## trigonal RbFr11H4Cl8 in P3m1, No. 156
HSE06 results
cell parameter a: 9.823 Å
cell length c: 12.12 Å

## tetragonal CoCrV2 in P4/mmm, No. 123, (110) face, d_slab = 8.1 Å
r2SCAN results
remark: doubtful
D(E) averaged from about 0.2 eV below to about 0.2 eV above EF: 0.985 states/eV per atom
DOS spin polarization near EF: 2.16 %
largest local spin magnetic moment μ_spin: 2.560 μB

## triclinic SnCdO2 in P1, No. 1, neutral tin-site vacancy (V_Sn) (site 1 of 3), simulation box of 24 atoms
r2SCAN+D3(BJ) results
theoretical largest gap near EF: 1.437 eV
theoretical energy of the lowest unoccupied state relative to the highest occupied state: 0.000 eV

## stannite-type CdCu2GeTe4, substitutional bismuth on the tellurium site (Bi_Te), with 5% bismuth
HSE06 results
theoretical largest gap near EF: 0.420 eV
theoretical energy of the lowest unoccupied state relative to the highest occupied state: 0.000 eV

## rhombohedral Cd2Mg2SeTe3 in R3m, No. 160, substitutional vanadium on the cadmium site (next to 4 Te), substitution level 1/8
r2SCAN results
cell parameter a: 4.527 Å
cell length c: 44.00 Å
relative change in volume per atom: -0.608 %

## trigonal Al3Pt2 in P-3m1, No. 164, substitutional gallium on the aluminum site (Ga_Al) (6-fold site), substitution level 1/27
SCAN results
remark: doubtful: it includes the strain energy of another functional's geometry
energy of substitution: 1.05 eV

## tetragonal Al4Co5Mn in P4/mmm, No. 123
PBEsol+DMFT results
maximum dynamically screened moment of a d shell in the paramagnetic state: 3.383 μB
maximum short-time (τ = 0) d-shell moment: 3.578 μB

## rhombohedral Au3Na2KP2 in R-3m, No. 166
PBEsol+D3(BJ) results
remark: doubtful: it includes the strain energy of another functional's geometry
E_form: -0.37 eV atom⁻¹

## tetragonal Zn4Pt2Sr in P4_2/mnm, No. 136, neutral native strontium interstitial (Sr_i), simulation box of 28 atoms
r2SCAN results
D(E) averaged from about 0.4 eV below to about 0.4 eV above EF: 0.276 states/eV per atom

## trigonal Cu2CaBaSi2 in P-3m1, No. 164
AM05 results
atomic volume: 21.8 Å³/atom

## trigonal MoTi2HfN4 in P-3m1, No. 164, (11-20) face, d_slab = 4.4 Å
HSE06 results
vacuum work function: 3.34 eV

## monoclinic NbTa6 in C2/m, No. 12
r2SCAN+SOC results
D(E) averaged from about 0.2 eV below to about 0.2 eV above EF: 1.308 states/eV per atom

## tetragonal Sn2NiPd9 in P4/mmm, No. 123, substitutional lead on the tin site (Pb_Sn), substitution level 1/4
WC results
remark: doubtful: it includes the strain energy of another functional's geometry
energy of substitution: 1.05 eV

## TaRh3 in P63/mmc, (0001) surface, 4.4 Å film
HISS results
remark: doubtful: it includes the strain energy of another functional's geometry
specific surface energy: 2.50 J/m2

## monoclinic Pb3SSe2 in C2/c, No. 15, neutral selenium antisite on the lead site (Se_Pb) (site 2 of 2), 36-atom simulation cell, with respect to the elemental phases
HSE06 results
formation energy: 2.28 eV

## orthorhombic Al6Ni4CoRh in Pmm2, No. 25, neutral cobalt antisite on the aluminum site (Co_Al) (next to 6 Al, 2 Co, 4 Ni and 2 Rh), simulation box of 24 atoms
HSEsol results
D(E) averaged from about 0.4 eV below to about 0.4 eV above EF: 0.238 states/eV per atom
DOS spin polarization near EF: 6.87 %
largest local spin magnetic moment μ_spin: 2.194 μB

## Co3Ni5Ge8 in Pm, Sb substituting for Ge (site 2 of 8), 1 in 16
LDA results
D(E) averaged from about 0.4 eV below to about 0.4 eV above EF: 0.409 states/eV per atom

## rhombohedral VHf3N4 in R-3m, No. 166, substitutional niobium on the hafnium site (Nb_Hf) (site 1 of 3), with 5.56% niobium
MS1 results
D(E) averaged from about 0.4 eV below to about 0.4 eV above EF: 0.389 states/eV per atom

## trigonal tin(II) bromide in P-3m1, No. 164, freestanding sheet, 1L
HSEsol results
electron affinity: 4.13 eV

## hexagonal Bi5TiLa3 in P6_3/mcm, No. 193, substitutional potassium on the lanthanum site (K_La), substitution level 1/12
PET-MAD-S 1.6 (machine-learned potential) results
energy of substitution: 1.88 eV

## MnFe3PtNi3 in P4mm
PBEsol+DMFT results
theoretical VBM–CBM gap: 0.00 eV

## orthorhombic PbSn2NiSr in Imm2, No. 44
PET-OMat-S (machine-learned potential) results
incompressibility: 53 GPa

## tetragonal TaTi in P4/nmm, No. 129, (100) face, d_slab = 11.4 Å
r2SCAN+SOC results
vacuum work function: 3.56 eV

## hexagonal MoCoP2 in P6_3/mmc, No. 194, (11-20) face, d_slab = 8.2 Å
WC results
vacuum work function: 4.69 eV

## LiNbO3-type zinc metastannate in R3c, No. 161, substitutional tellurium on the zinc site (Te_Zn), substitution level 1/8
r2SCAN results
cell parameter a: 5.379 Å
cell length c: 14.17 Å
average distance from the impurity site to the 3 nearest atoms: 2.158 Å
relative change in volume per atom: 4.709 %

## orthorhombic Bi2SnBa2 in Immm, No. 71, (001) face, d_slab = 15.3 Å
r2SCAN results
average nearest-neighbor distance ⟨dNN⟩: 3.387 Å
z_max − z_min of the slab's atomic positions: 14.28 Å
minimum atomic pair distance r_min: 3.184 Å

## tetragonal In2BaTe4 in I422, No. 97, (100) face, d_slab = 4.2 Å
r2SCAN results
valence band maximum below the vacuum level: 5.62 eV

## monoclinic InAu4Pd in C2/m, No. 12, (100) face, d_slab = 17.4 Å
LDA results
vacuum work function: 5.00 eV

## Pt4Ni4Ga, (100) film, about 8 Å thick (on the ordered crystal's own axes)
HSE06 results
remark: doubtful
vacuum work function: 4.42 eV

## Al2Cu4Ag, thin (100)-oriented layer, with a thickness of about 8 Å, orientation given in the ordered crystal's own axes
optB88-vdW results
D(E) averaged from about 0.2 eV below to about 0.2 eV above EF: 0.325 states/eV per atom

## monoclinic MoW3Se6Te2 in Cm, No. 8, substitutional iodine on the tellurium site (I_Te), substitution level 1/4
LDA results
remark: doubtful: it includes the strain energy of another functional's geometry
energy of substitution: 0.56 eV

## Hg2Zn3Se4Te in Imm2, (010) surface, 6.3 Å film
GAM results
remark: doubtful: it includes the strain energy of another functional's geometry
specific surface energy: 0.21 J/m2